TiMoW2Fe8 in P3m1, trigonal
functional: LDA
atomic volume: 11.4 Å³ per atom

monoclinic ordered WSe$_{1.5}$S$_{0.5}$ in Cm
functional: MACE-MPA-0+D3(BJ) (machine-learned potential)
atomic volume: 19.8 Å³ per atom